We ran B2GP-PLYP-D3(BJ)//ωB97X-D3(BJ) on bond scission in a free Cr(CO)₅ molecule to form Cr(CO)₄ and CO (remark: not checked against measurements) and found that its bond dissociation energy at 0 K is 1.83 eV. When the reaction MoCl5 → MoCl4* + Cl* at a full inhibitor layer of pyridine (bound by pyridine → C5H4N* + H*; 3.8 per nm²), less one molecule per cell, on bare C54-phase TiSi₂(001) (1.57 nm² cell) is calculated with rev-vdW-DF2//r2SCAN+rVV10 (remark: not checked against measurements; other bonds change too; the inhibitors move aside, over an unknown barrier; the slab has a lower form), the reaction energy (from the separated reactants to the adsorbed products) is -5.28 eV. When a substitutional Co impurity (Co_Si) in diamond cubic elemental silicon (charge -1, spin 1, about Cs symmetry, nucleus: Co with 4 Si at 2.31 to 2.33 Å, part of the defect and with the most spin) is calculated with HSE06, the net spin on the atom (in its Voronoi cell) is 2.053 electrons, the net s spin on the atom (in its PAW sphere) is 0.013 electrons, the net p spin on the atom (in its PAW sphere) is 0.047 electrons and the net d spin on the atom (in its PAW sphere) is 1.864 electrons. When the protolytic elimination of HCl from SiHCl₃ + HN(CH₃)₂ to form SiHCl₂N(CH₃)₂ in the gas phase is calculated with r2SCAN-D4//ωB97X-D3(BJ) (remark: the same calculation in ωB97M-V missed its lab check on activation energies; the saddle lies below the separated products), the activation enthalpy at 298 K (from separated reactants, singlet path) is 6.9 kJ/mol. When a Ga atom (bonded to 4 O; 3.12 Å from the defect) at an O vacancy (charge 0; the missing O was bonded to 1 In, 1 Ga and 1 Zn; nearest metals In at 1.4 Å, Zn at 1.9 Å, Zn at 2.7 Å, Ga at 3.1 Å and In at 3.4 Å) in amorphous In-Ga-Zn oxide (In:Ga:Zn = 4:2:3) is calculated with HSE06 on r2SCAN geometries (remark: such values missed their lab check; a learned potential made the glass; the sign means little, as η is near 1), the quadrupole coupling C_Q of ⁷¹Ga is -19.7 MHz. When the gas-phase oxidative addition WCp2 + SiH4 → WH(SiH3)Cp2 is calculated with ωB97X-D3(BJ) (remark: spin-contaminated), the activation entropy at 298 K and 1 bar (from separated reactants, singlet path) is -137.4 J/(mol K) and the zero-point contribution to the activation enthalpy (from separated reactants, singlet path) is 3.1 kJ/mol. We ran r2SCAN on an O atom (bonded to 1 Ga and 3 Zn; 2.96 Å from the defect) at an O vacancy holding one H (charge +1; as H on metal; the missing O was bonded to 2 In, 1 Ga and 1 Zn; nearest metals Ga at 1.7 Å, In at 2.4 Å, Zn at 2.6 Å, In at 2.8 Å and Zn at 3.2 Å) in amorphous InGaZnO4 (remark: such values missed their lab check; a learned potential made the glass) and found that its quadrupole coupling C_Q of ¹⁷O is -4.04 MHz and its field-gradient asymmetry η is 0.55. When a pair of neutral Ir and Hg atoms in vacuum (lowest electronic state found, the interaction energy over the bare nuclei's repulsion) is calculated with scalar-relativistic r2SCAN (remark: not checked against measurements; lacks spin-orbit coupling, which matters here), the screening function (1.2 Å apart) is 0.00194, the screening function (1.3 Å apart) is 0.00137, the screening function (1.4 Å apart) is 0.000956, the screening function (1.5 Å apart) is 0.000666, the screening function (1.6 Å apart) is 0.000460 and the screening function (1.8 Å apart) is 0.000206. We ran B2GP-PLYP-D3(BJ)//ωB97X-D3(BJ) on the gas-phase dissociative electron attachment e⁻ + SnHMe → SnMe⁻ + H (remark: not checked against measurements) and found that its thermochemical threshold energy at 0 K is 1.66 eV. When a surface C atom (bonded to 3 Si, and to O of the adsorbate; level with the adsorbate-free surface's top heavy atom) beside reacted atomic O (turned into OH (with H from the slab, on C)) on C-face 4H-SiC(0001̄) with 1 ML of H in on-top sites (coverage 1.02 per nm²) is calculated with r2SCAN+rVV10 (remark: other products may be lower), the bond length C-Si is 1.89 Å and the bond length C-O (to the adsorbate) is 1.48 Å. When gaseous P(OMe) (name: methoxophosphorus) is calculated with ωB97X-D3(BJ), the Hirshfeld charge on the P atom is 0.07 e, the Hirshfeld charge on the methoxo ligand is -0.07 e, the Hirshfeld spin population on the P atom is 1.73 and the Hirshfeld spin population on the methoxo ligand is 0.28. We ran harmonic transition-state theory on RPBE//rev-vdW-DF2 on bond cleavage in Ta(CH₃O)(NH)* yielding Ta(CH₃O)N* + H* on ε-TaN(101̄1) terminated by N atoms and found that its log10 of the forward rate constant in s⁻¹ (200 °C) is 4.6, its log10 of the forward rate constant in s⁻¹ (300 °C) is 6.1, its log10 of the forward rate constant in s⁻¹ (400 °C) is 7.1 and its log10 of the backward rate constant in s⁻¹ (300 °C, per site at unit coverages) is 0.5. We ran ωB97M-V//r2SCAN+rVV10 on the etch step (*O)3Si(OH) + HF(g) → (*O)2SiF(OH) + *OH (HF breaking the Si-O back bond, with a neighbouring group of the surface as the proton's relay) on amorphous SiO₂ with a surface OH concentration of 4.1 × 10¹⁴ cm⁻² (at a site where one Si atom starts bonded to O at 1.59, O at 1.61, O at 1.64, O at 1.65 Å, 1.45 nm² cell) (remark: r2SCAN+rVV10 missed its lab check on barriers; one patch of a glass that a learned potential made; one site of one small amorphous model; the surface is metastable, as it has a lower form) and found that its activation barrier (from the adsorbed state) is 1.02 eV, its transition-state energy (relative to the separated reactants) is 0.32 eV and its reverse barrier is 1.59 eV. We ran PBEsol ΔSCF on r2SCAN+rVV10 geometries on a surface Ru atom (bonded to 6 Al and 4 Ru, and to F of the adsorbate; 0.1 Å above the adsorbate-free surface's top heavy atom; one of 3 alike) beside reacted WF6 (split into F4W (on Al and Ru) and 2 × F (on Al and Ru)) on bare RuAl(110) (coverage 1.00 per nm²) (remark: its lab check passed, but had no case like this; its calibration, in a metal, may not carry over; other products may be lower) and found that its core-level Ru 3d5/2 binding energy (from the Fermi level, calibrated to one measured line) is 278.65 eV. When gaseous SnMe(OH)3 is calculated with PBE0-D3(BJ), the dipole moment is 0.40 D, the HOMO energy is -8.44 eV, the calculated HOMO-LUMO gap is 7.31 eV, the zero-point energy is 198.7 kJ/mol, the standard entropy at 298 K is 393 J/(mol K) and the harmonic wavenumber of the strongest infrared band is 625 cm-1. We ran r2SCAN+rVV10 on wurtzite Al0.67Sc0.33N with La on 16.7% of the cation sites ((0001) film at -3% biaxial strain, one quasi-random Al24Sc16La8N48 cell, lowest unconstrained path found for polarization reversal in 48 formula units) and found that its volume per cation site (at the transition state) is 25.69 Å³, its c/a ratio (at the transition state) is 1.630 and its calculated band gap (at the transition state) is 2.6 eV. We ran r2SCAN on an In atom (neighbours O at 2.05, 2.06, 2.13 and 2.14 Å; H at 1.92 Å; nearest metal Zn at 3.06 Å; 1.92 Å from the defect) at an O vacancy holding two H (charge +2; as one H on metal and a hydroxyl; the missing O was bonded to 3 In; nearest metals In at 2.1 Å, In at 2.1 Å, In at 2.3 Å, In at 3.4 Å and In at 3.6 Å) in amorphous oxide of In and Zn in the atomic ratio 5:1 (remark: not checked against measurements; a learned potential made the glass; includes a lasting rearrangement of the glass; without the cell's charged background, about 0.2 eV higher per unit of positive charge; with the core hole its sign may differ) and found that its initial-state In 1s binding-energy shift (relative to its element's mean in the defect-free film) is 0.28 eV and its initial-state In 1s binding-energy shift (relative to the same atom without the defect) is 0.42 eV. We ran r2SCAN on an additional Cl atom in a-Ti₃₇Al₂₇C₃₆ (in one cell, at the most stable site, with nearby atoms Ti 2.45, Ti 2.48, Ti 2.57 Å away) (remark: a most stable site has a host atom moved to another place, and a lower one may have been missed; a learned potential made the glass) and found that its Bader charge of Cl is -0.90 e, its rough partial volume of Cl is 17.3 Å³ and its largest displacement of a host atom (one of Al) is 2.96 Å. When the aqueous cleavage of the Si-P bond of SiH2(OH)-PH2 (a cluster model of phosphorus-doped silicon) by F⁻ (3 further explicit waters, etchant at 1 mol/L, associative path) is calculated with ωB97M-V/SMD//B3LYP-D4 (remark: this method missed its lab check), the electronic energy of the reactant complex relative to the separated reactants is -41.4 kJ/mol, the electronic energy of the first transition state relative to the separated reactants (Si-F forms) is -28.8 kJ/mol, the electronic energy of the first intermediate relative to the separated reactants (adduct) is -42.0 kJ/mol, the electronic energy of the second transition state relative to the separated reactants (Si-P breaks) is -19.0 kJ/mol, the electronic energy of the second intermediate relative to the separated reactants (with the bond broken and a new group on the center) is -26.6 kJ/mol and the electronic energy of the third transition state relative to the separated reactants (H transfer) is -13.9 kJ/mol. When As migration by the interstitial mechanism in C (space group Fd-3m) (path: the lowest for long-range travel, charge +1) is calculated with PBEsol (remark: a change of spin could lower the barrier; the same calculation in r2SCAN missed its lab check), the migration volume (positive if pressure raises the barrier) is 0.6 Å³, the slope of the migration barrier with tensile biaxial strain in the (001) plane (minimum over orientations) is -278 meV/%, the slope of the migration barrier with tensile biaxial strain in the (001) plane (maximum over orientations) is 201 meV/%, the slope of the migration barrier with tensile strain under uniaxial stress along [110] (minimum over orientations) is -141 meV/% and the slope of the migration barrier with tensile strain under uniaxial stress along [110] (maximum over orientations) is 115 meV/%. When Ca on Al's site in α-Al2O3 (space group R-3c) (net spin 3 μB at charge +2 and 2 μB at charge +1) is calculated with r2SCAN (remark: the spin is unsure; one charge would lose its carrier to a band; from an extrapolated curve; such values missed their lab check), the relaxation energy (charge +2, from the geometry of charge +1) is 0.56 eV and the Huang Rhys factor (charge +2, from the geometry of charge +1) is 8.0. When YGe₃ (space group Cmcm, #63) (r2SCAN structure, axes c < a < b) is calculated with PBEsol, the mean Fermi velocity is 8.52 ×10⁵ m/s. When the removal of one surface atom as AlF3(g) on F-covered Al(111) at a coverage of 3.6 F atoms/nm², starting from the clean surface (0.83 nm² cell) is calculated with rev-vdW-DF2//r2SCAN+rVV10 (remark: not checked against measurements; a rebuilt layer, which a real surface needn't reach; an upper bound), the removal energy (at the easiest site found, with any ligands taken from the surface) is 1.34 eV. We ran r2SCAN on a free-standing 0.67 nm thick (111) film of Ir (space group Fm-3m) (3 atomic layers, with 7.8 Cl atoms/nm² adsorbed in an ordered layer on the top face, 300 K, current along [10-1], by projection on atomic spheres) (remark: the adsorbed atoms are so close that they probably repel and overlap) and found that its share of the ballistic conductance (on the adsorbed Cl) is 3.0 %, its share of the ballistic conductance (layer 1 from the top) is 30.9 %, its share of the ballistic conductance (layer 2 from the top) is 31.1 % and its share of the ballistic conductance (layer 3 from the top) is 35.0 %. When the band of the scissor of CH2 bonded to C and Si (one mode per cell) at the reacting site after the step N-H* + Si(nPr)Cl3 → N-Si(nPr)Cl2* + HCl on β-Si₃N₄(0001) with 6.0 NH₂/nm² and 6.0 NH/nm² (1.5 nm² cell) is calculated with r2SCAN+rVV10 (remark: such values missed their lab check in r2SCAN+rVV10; the product may have lower forms), the harmonic wavenumber is 1423 cm-1 and the harmonic wavenumber with D in place of H is 1050 cm-1. When gaseous AlF3(NCMe) (name: (acetonitrile)trifluoroaluminium) is calculated with PBE0-D3(BJ)//ωB97X-D3(BJ) (remark: not checked against measurements), the vertical ionization energy is 12.44 eV, the adiabatic ionization energy is 11.78 eV, the adiabatic electron affinity is 1.05 eV and the anion vertical detachment energy is 2.73 eV. We ran RPBE//rev-vdW-DF2 on MoAl5 (space group P6322) (remark: not checked against measurements) and found that its harmonic free energy of formation at 200 °C is -0.210 eV/atom, its harmonic free energy of formation at 300 °C is -0.205 eV/atom and its harmonic free energy of formation at 400 °C is -0.200 eV/atom. When aqueous [Ni(C3H6NO3)(H2O)4]⁺ (octahedral, triplet, ligand bound by 1 amine N and 1 carboxyl O, protonated at alcohol O; ligand, in any protonation state: L-serinate) is calculated with ωB97M-V/SMD//B3LYP-D4 with no outer waters, the intrinsic atomic orbital charge on Ni is 1.37 e, the intrinsic atomic orbital charge on the L-serinate ligand is -0.65 e, the mean intrinsic atomic orbital charge per water ligand is 0.07 e, the intrinsic atomic orbital charge on the most positive H is 0.433 e and the spin population on Ni is 1.75. We ran HSE06-D3(BJ)//r2SCAN+rVV10 on the reaction butanal → C4H8O* (in which its C bonds to the surface's O) on hydroxylated monoclinic ZrO2(-111), with 4.5 bridging OH per nm² (1.33 nm² cell) (remark: not checked against measurements) and found that its reaction energy (from the separated reactants to the adsorbed products) is -1.54 eV. We ran transition-state theory on r2SCAN+rVV10 on the reaction OctSH → C8H17S* + H* (by C-H scission; OctSH = 1-octanethiol) on bare W(110) (1.48 nm² cell, gas at 10 Pa) (remark: this method missed its lab check on sticking probabilities; crowded by its periodic images; with estimated vibrations) and found that its log10 of the prefactor of the reaction from the adsorbed state in s⁻¹ (250 °C) is 12.7 and its log10 of the rate constant of the reaction from the adsorbed state in s⁻¹ (250 °C) is 5.3. When the MoBr₄ + SiCl₃ → MoBr₃ + SiBrCl₃ reaction with all species adsorbed on Si-terminated Mo₃Si(110) is calculated with harmonic transition-state theory on rev-vdW-DF2 (remark: this method missed its lab check on barriers), the log10 of the forward rate constant in s⁻¹ (200 °C, per site at unit coverages) is 3.0, the log10 of the forward rate constant in s⁻¹ (300 °C, per site at unit coverages) is 4.7 and the log10 of the forward rate constant in s⁻¹ (400 °C, per site at unit coverages) is 5.9. We ran ωB97X-D3(BJ) on gaseous Ru(NH2)2⁻ (quartet, anion of: diamidoruthenium) (remark: a structure keeps a stray imaginary mode) and found that its Ru-N distance (center to ligand) is 2.009 Å and its N-Ru-N angle is 180 degrees.